Simulation summary

When a-Te64Si21Sb15 is calculated with r2SCAN meta-GGA (remark: a learned potential made the glass), the static dielectric constant is 18.5.

When amorphous La50Zr50 oxynitride with 44% N is calculated with r2SCAN with HSE06's shift (remark: a learned potential made the glass), the calculated Tauc gap is 3.03 eV and the refractive index at 633 nm is 2.431.

We ran HSE06 hybrid DFT on a-SiO2-Al2O3 (25.4 mol% Al2O3, balance SiO2) (remark: a learned potential made the glass) and found that its calculated gap with tail states is 5.57 eV.

When a-Si0.73B0.27O0.4N0.98 is calculated with r2SCAN+rVV10 (remark: a learned potential made the glass), the density is 2.695 g/cm³, the Young's modulus is 185 GPa, the mean coordination of the cations is 3.73, the mean bond length is 1.653 Å and the formation energy is -1.46 eV/atom.

We ran HSE06 hybrid DFT on a-S46Ge40Ga14 (remark: a learned potential made the glass) and found that its calculated gap without tail states is 2.11 eV.

We ran r2SCAN meta-GGA on amorphous C46Si35B11H8 at 2.698 g/cm³ (remark: a learned potential made the glass) and found that its static dielectric constant is 12.0.

When amorphous Al61Si22Y17 oxide is calculated with r2SCAN meta-GGA (remark: a learned potential made the glass), the static dielectric constant is 8.75.

We ran r2SCAN with HSE06's shift on a-SiO1.11N0.6 (remark: a learned potential made the glass) and found that its calculated Tauc gap is 5.01 eV and its refractive index at 633 nm is 1.669.

We ran r2SCAN meta-GGA on a-SiO2-Al2O3-P2O5 (19.1 mol% Al2O3 and 12.5 mol% P2O5, balance SiO2) (remark: a learned potential made the glass) and found that its static dielectric constant is 4.32.

When amorphous Ta2O5-doped GeO2 (23.5 mol% Ta2O5) is calculated with r2SCAN with HSE06's shift (remark: a learned potential made the glass), the calculated Tauc gap is 4.95 eV and the refractive index at 633 nm is 1.856.

When a-TiO2-Bi2O3-WO3 (17 mol% Bi2O3 and 11.7 mol% WO3, balance TiO2) is calculated with r2SCAN+rVV10 (remark: a learned potential made the glass), the density is 5.888 g/cm³, the Young's modulus is 79.3 GPa, the mean coordination of the cations is 5.65, the mean bond length is 2.062 Å and the formation energy is -2.69 eV/atom.

When amorphous Si63Al22B10Y5 oxynitride with 63% N is calculated with r2SCAN meta-GGA (remark: a learned potential made the glass), the static dielectric constant is 8.07.